## Au (111)/YVO4 (110) stack
r2SCAN+rVV10 results
remark: this method failed a lab check: a work of adhesion's change between two substrates
work of separation: 0.470 J/m²
work of adhesion (at most twice the metal's surface energy): 0.469 J/m²
contact angle: 128 degrees

## BaBr2 (001) [Pnma]/BaSnO3 (100) [Pm-3m] stack
r2SCAN+rVV10 results
work of separation: 0.862 J/m²
shortest distance across: 2.63 Å
interface dipole: 0.164 eV

## BaMg2Sb2 (0001) [P-3m1]/AlInAs2 (100) [P-4m2] [zincblende (110)] stack
r2SCAN+rVV10 results
work of separation: 0.757 J/m²
shortest distance across: 2.56 Å
interface dipole: -0.906 eV

## Fm-3m Ag(110) on P-1 Te3SeO8(001)
r2SCAN+rVV10 results
remark: this method failed a lab check: work of separation
work of separation: 0.396 J/m²

## KHgF3 (110) [Pm-3m]/GaAs (110) [F-43m] stack
r2SCAN+rVV10 results
work of separation: 1.41 J/m²
shortest distance across: 1.85 Å
interface dipole: -0.225 eV

## LiTa3O8 (110) [C2/c]/AlInAs2 (100) [P-4m2] [zincblende (110)] stack
r2SCAN+rVV10 results
work of separation: 0.770 J/m²
shortest distance across: 1.81 Å
interface dipole: 0.567 eV

## SrRuO3 (010) [Pnma]/FePt (001) [P4/mmm] stack
r2SCAN+rVV10 results
work of separation: 4.61 J/m²
shortest distance across: 1.92 Å
contact potential: 0.204 eV

## Cu3Sn (001) [Pmmn]/CsPbCl3 (100) [Pm-3m] stack
r2SCAN+rVV10 results
remark: this method failed a lab check: work of separation
work of separation: 0.502 J/m²

## P-6m2 WN(0001) on I4/mmm Sr4P2O(001)
r2SCAN+rVV10 results
remark: this method failed a lab check: work of separation
work of separation: 2.34 J/m²

## F-43m BP(110) on Fd-3m Si(110)
r2SCAN+rVV10 results
work of separation: 2.81 J/m²
shortest distance across: 1.99 Å
interface dipole: 0.476 eV

## YSi2 (001) [I41/amd]/Sc5Ge3 (10-10) [P63/mcm] stack
r2SCAN+rVV10 results
work of separation: 2.62 J/m²
shortest distance across: 2.36 Å
contact potential: 1.32 eV

## ThP (100) [Fm-3m]/Cu (100) [Fm-3m] stack, coincidence cell 2
r2SCAN+rVV10 results
work of separation: 2.08 J/m²
shortest distance across: 2.34 Å
contact potential: -1.70 eV

## ZrGeTe4 (010) [Cmc21]/Si (110) [Fd-3m] stack
r2SCAN+rVV10 results
work of separation: 0.855 J/m²
shortest distance across: 2.65 Å
interface dipole: -0.736 eV

## FePd (001) [P4/mmm]/InGaAs2 (001) [P-4m2] [zincblende (100)] stack
r2SCAN+rVV10 results
remark: this method failed a lab check: work of separation
work of separation: 2.57 J/m²

## YPtSb (100) [F-43m]/InGaO3 (10-12) [P63/mmc] stack
r2SCAN+rVV10 results
work of separation: 2.03 J/m²
shortest distance across: 2.13 Å
interface dipole: -1.23 eV

## AlInP2 (100) [P-4m2] [zincblende (110)]/BaZnO2 (01-12) [P3121] stack
r2SCAN+rVV10 results
work of separation: 2.07 J/m²
shortest distance across: 1.74 Å
interface dipole: 1.25 eV